{"compound": "CCC(CH₂)CO* fragmentation step giving CH₂CCC* + CO* on an Ru(101̄5) slab", "method": "harmonic transition-state theory on RPBE//rev-vdW-DF2", "log10(kf/s⁻¹) at 200 °C": 8.6, "log10(kf/s⁻¹) at 300 °C": 9.5, "log10(kf/s⁻¹) at 400 °C": 10.2, "log10 kb (s⁻¹ per site, unit coverages) at 300 °C": 3.7}
{"compound": "Rh(CH₂CHCH₂)₃* fragmentation step giving Rh(CH₂CHCH₂)₂* + CH₂CHCH₂* on an Rh(111) slab", "method": "harmonic transition-state theory on RPBE//rev-vdW-DF2", "remark": "it probably has a faster way to split; the saddle is mainly another motion than the bond's breaking; the reactant is unbound in this method, so this means little", "log10(kf/s⁻¹) at 200 °C": 6.6, "log10(kf/s⁻¹) at 300 °C": 7.7, "log10(kf/s⁻¹) at 400 °C": 8.4}
{"compound": "reaction Mo(CH2CHCH2)Cp(CO)2* → Mo(CH2CHCH2)(CO)2* + (Cp)* on Mo(110) precovered with 4.6 NH per nm²", "system": "1.75 nm² cell", "method": "harmonic transition-state theory on RPBE//rev-vdW-DF2", "remark": "a lower path may have been missed; only an estimate, as no saddle converged; may be too fast, as any rise to the separated fragments isn't counted; DFT didn't follow the whole path", "log10(kf/s⁻¹) at 200 °C": -11.9, "log10(kf/s⁻¹) at 300 °C": -7.5, "log10(kf/s⁻¹) at 400 °C": -4.5, "base-10 logarithm of the reaction probability per incident gas molecule at 300 °C, if not blocked by the layer": -11.8}
{"compound": "the reaction Si(CH3)3(OC(CF3)(CHC(CF3)(O)))* → Si(CH3)2(OC(CF3)(CHC(CF3)(O)))* + CH3* on Ir(111)", "method": "harmonic transition-state theory on r²SCAN+rVV10//rev-vdW-DF2", "remark": "the same calculation in rev-vdW-DF2 missed its lab check on barriers", "log10(kf/s⁻¹) at 200 °C": 2.0, "log10(kf/s⁻¹) at 300 °C": 3.7, "log10(kf/s⁻¹) at 400 °C": 4.9, "log10 kb (s⁻¹ per site, unit coverages) at 300 °C": -4.4, "reactive sticking coefficient at 300 °C (log10)": 0.0}